Calculated properties

According to r²SCAN-D4//ωB97X-D3(BJ), the gas-phase ion-pair formation e⁻ + SiFI3 → SiFI2⁺ + I⁻ + e⁻ (remark: not checked against measurements) has a thermochemical threshold energy at 0 K of 7.53 eV.